BeTeO<sub>4</sub> (space group I-4, No. 82) by r2SCAN meta-GGA => theoretical largest E<sub>g</sub> near the Fermi energy 3.485 eV, theoretical energy of the lowest unoccupied state relative to the highest occupied state 3.485 eV
MgHgSeTe (space group R3m), (11-20) surface, 6.7 Å film by r2SCAN meta-GGA (remark: doubtful: it includes the strain energy of another functional's geometry) => γ<sub>surf</sub> 0.30 J m⁻²
WReO<sub>6</sub> (space group P4/mmm, No. 123), Nb replacing Re (NbRe), site fraction 1/4 by GGA-PBEsol => a 3.803 angstrom, unit-cell parameter c 7.610 angstrom, avg. dopant–NN distance (6 neighbors) 1.951 angstrom, change in average atomic volume 1.274 %
CoZrP<sub>2</sub>(100) slab (space group P4/nmm, No. 129), 5.4 Å thick layer by GGA-PBE => density of states within about 0.2 eV of the Fermi energy 0.776 states/eV per atom
CsTlClI(110) slab (space group P4mm, No. 99), 10.5 Å thick layer by GGA-PBEsol => electron affinity 2.00 eV
GaAlO<sub>3</sub>(0001) slab (space group R-3, No. 148), 13.4 Å thick layer by HSE06@PBE => electron affinity 2.60 eV
In2TeSe, sheet by HSE06 hybrid DFT (remark: doubtful) => electron affinity 4.02 eV
CdI2-type hafnium(IV) sulfide by PBE+D3(BJ) => theoretical minimum vertical band gap 1.785 eV
Na<sub>4</sub>Br<sub>3</sub>Cl (space group Pm-3m, No. 221) by GGA-PBEsol => ⟨ε<sub>∞</sub>⟩ 2.845, mean long-wavelength refractive index 1.687, extraordinary minus ordinary refractive index 0.000
In2AlGaO6 (space group Cm) by PBE+D3(BJ) => m<sub>e</sub>* 0.23 m0
Au<sub>6</sub>AsPS<sub>6</sub> (space group R3, No. 146) by PET-MAD-S 1.6 (machine-learned potential) => transverse elastic wave velocity in the polycrystal 1.056 km s⁻¹, elastic-constant Debye temperature T<sub>D</sub> 126.2 K
Ge2TiSiN4O2 (space group P1) by HSEsol => theoretical E<sub>g</sub> 4.17 eV